Computed values

Br1 I2 Na3 (001) surface (Immm), t_film = 13.3 Å / HSEsol / calculated lowest direct bandgap 4.060 eV
O3 Sn2 Zn1 (Pmn2_1) / DFT (LDA) / calculated lowest direct bandgap 1.209 eV
Cl1 Li1 (11-20) surface (P6_3/mmc), t_film = 10.6 Å / DFT-r2SCAN / calculated lowest direct bandgap 6.904 eV; vs measured: bulk Cl1 Li1 (NaCl structure, Fm-3m): band gap 9.4 eV
Ga3BNAs3 (Cm), (010) surface, 3.7 Å film / DFT-HSE06 / calculated lowest direct bandgap 2.700 eV
FeAs4 (C2/m) / HSE12s / calculated lowest direct bandgap 0.731 eV
H4 K2 Mg1 (001) surface (I4/mmm), t_film = 6.7 Å / DFT-HSE06 / calculated lowest direct bandgap 3.602 eV
As1 Cu1 In2 Se2 (100) surface (I-4m2), t_film = 8.4 Å / DFT-HSE06 / calculated lowest direct bandgap 0.836 eV
S2 Sn1 Sr1 (100) surface (P2_1/m), t_film = 12.6 Å / HISS / calculated lowest direct bandgap 1.887 eV